{"formula": "Ru2SnGe2", "sg": "P-4c2", "xc": "r2SCAN", "density ρ [g/cm^3]": 9.21, "energy above the convex hull of competing phases [meV atom⁻¹]": 22, "cohesive energy [eV/atom]": 4.97}
{"formula": "Ca2RhNbO6", "sg": "P21/m", "xc": "r2SCAN", "density ρ [g/cm^3]": 5.26, "energy above the convex hull of competing phases [meV atom⁻¹]": 16, "cohesive energy [eV/atom]": 5.97}
{"formula": "ScMg5Au4", "sg": "Pmn21", "xc": "r2SCAN", "density ρ [g/cm^3]": 8.50, "energy above the convex hull of competing phases [meV atom⁻¹]": 30, "cohesive energy [eV/atom]": 3.21, "DOS at EF [per eV per atom]": 0.39}
{"formula": "LuCuS2", "sg": "P3m1", "xc": "HSEsol", "theoretical Eg (direct) [eV]": 3.11, "density ρ [g/cm^3]": 6.55, "energy above the convex hull of competing phases [meV atom⁻¹]": -18}
{"formula": "CsNa2AuTe2", "sg": "I4/mmm", "xc": "r2SCAN", "theoretical bandgap energy [eV]": 2.23}
{"formula": "Fe3Al2Cr3O12", "sg": "R3", "xc": "r2SCAN", "shear elastic modulus [GPa]": 113, "Young's modulus [GPa]": 291}
{"formula": "Hf3Rh3Ge2Sb", "sg": "P-62m", "xc": "r2SCAN", "density ρ [g/cm^3]": 11.91, "cohesive energy [eV/atom]": 5.94, "DOS at EF [per eV per atom]": 0.525}
{"formula": "MgH(BH4)", "sg": "P61", "xc": "r2SCAN", "theoretical Eg (direct) [eV]": 6.48}
{"formula": "ThNBr (thorium nitride bromide)", "sg": "P4/nmm", "xc": "optB86b-vdW", "E_f [eV/atom]": -2.08}
{"formula": "Li2SrCa2", "sg": "P42/mnm", "xc": "PBE", "density ρ [g/cm^3]": 1.68, "energy above the convex hull of competing phases [meV atom⁻¹]": 13, "cohesive energy [eV/atom]": 1.73, "DOS at EF [per eV per atom]": 0.79}
{"formula": "LaRuSi2", "sg": "Cmcm", "xc": "r2SCAN", "density ρ [g/cm^3]": 6.33, "energy above the convex hull of competing phases [meV atom⁻¹]": 129, "cohesive energy [eV/atom]": 5.64, "DOS at EF [per eV per atom]": 0.68}
{"formula": "LiAlVF6", "sg": "P42nm", "xc": "r2SCAN+U", "E_f [eV/atom]": -3.44}